{"compound": "Ga₃AlN₂P₂", "space_group": "Cm, no. 8", "method": "DFT (r2SCAN)", "reciprocal of the direction-averaged inverse hole effective mass [m₀]": 0.394}
{"compound": "Sr₃CaO₄", "space_group": "Cmmm, no. 65", "method": "MS-PBEl", "reciprocal of the direction-averaged inverse hole effective mass [m₀]": 0.904}
{"compound": "AlIn2GaS2Se4", "space_group": "P1", "method": "DFT-PBEsol", "remark": "doubtful", "reciprocal of the direction-averaged inverse hole effective mass [m₀]": 1.108}
{"compound": "ScTaO4", "space_group": "I41md", "method": "DFT (LDA)", "reciprocal of the direction-averaged inverse hole effective mass [m₀]": 2.027}
{"compound": "NaScSeTe", "space_group": "I2₁2₁2₁, no. 24", "method": "DFT-PBEsol", "reciprocal of the direction-averaged inverse hole effective mass [m₀]": 0.655}
{"compound": "AgAl₂O₃Br", "space_group": "Cm, no. 8", "method": "DFT-PBEsol", "remark": "doubtful", "reciprocal of the direction-averaged inverse hole effective mass [m₀]": 0.566}
{"compound": "In2Te5", "space_group": "I4/m", "method": "DFT (r2SCAN)", "reciprocal of the direction-averaged inverse hole effective mass [m₀]": 0.527}
{"compound": "BiSc₃S₂Te₄", "space_group": "R3m, no. 160", "method": "r2SCAN+D3(BJ)", "reciprocal of the direction-averaged inverse hole effective mass [m₀]": 0.317}
{"compound": "Ca₆SeTe₂S₃", "space_group": "C2, no. 5", "method": "DFT-PBEsol", "reciprocal of the direction-averaged inverse hole effective mass [m₀]": 0.382, "shear modulus (VRH average) [GPa]": 33.13, "VRH Young's modulus [GPa]": 81.60, "highest Γ-point phonon frequency of the simulation cell [cm^-1]": 260.5, "energy of mixing ΔE_mix (reference states: Ca₆SeTe₅ and Ca₆SeS₅, both in space group C2/m) [meV atom⁻¹]": 44.95, "Poisson's ratio (Hill)": 0.231}
{"compound": "Zn2HgAsI3", "space_group": "Pm", "method": "r2SCAN+D3(BJ)", "reciprocal of the direction-averaged inverse hole effective mass [m₀]": 0.352}
{"compound": "Cs2SrOsO6", "space_group": "Fm-3m", "method": "MN15-L", "remark": "doubtful", "reciprocal of the direction-averaged inverse hole effective mass [m₀]": 3.717}
{"compound": "AgIrS₂", "space_group": "P3̄m1, no. 164", "method": "DFT (r2SCAN)", "reciprocal of the direction-averaged inverse hole effective mass [m₀]": 0.416}
{"compound": "CsBiSTe", "space_group": "R3m, no. 160", "method": "DFT (r2SCAN)", "remark": "doubtful", "reciprocal of the direction-averaged inverse hole effective mass [m₀]": 0.702}
{"compound": "Ga₅Al₃Sb₇As", "space_group": "Pm, no. 6", "method": "DFT-PBEsol", "reciprocal of the direction-averaged inverse hole effective mass [m₀]": 0.086, "highest Γ-point phonon frequency of the simulation cell [cm^-1]": 330.3, "energy of mixing ΔE_mix (reference states: Ga₅Al₃Sb₈ and Ga₅Al₃As₈, both in space group Amm2) [meV atom⁻¹]": 16.54}
{"compound": "MgHgTe₂", "space_group": "Amm2, no. 38", "method": "SOGGA", "reciprocal of the direction-averaged inverse hole effective mass [m₀]": 0.188}
{"compound": "CsScCdI₆", "space_group": "P312, no. 149", "method": "DFT-PBEsol", "remark": "doubtful", "reciprocal of the direction-averaged inverse hole effective mass [m₀]": 1.392}